Computed values

## LiMgRh2Zn2 in P1
r²SCAN results
mean distance from Li to its 14 nearest neighbours: 2.808 Å